Calculated properties

transition-state theory on PBEsol with r²SCAN+rVV10's prefactor predicts that a single Mo atom adsorbed at an A-type, square-microfaceted step of Ir(111) (remark: the same calculation in r2SCAN+rVV10 missed its lab check on barriers) has a terrace diffusion hop rate per path at 25 °C of 240 s⁻¹, a terrace diffusion hop rate per path at 100 °C of 27000 s⁻¹, a terrace diffusion hop rate per path at 250 °C of 5.8e+06 s⁻¹ and a terrace diffusion hop rate per path at 400 °C of 1.1e+08 s⁻¹.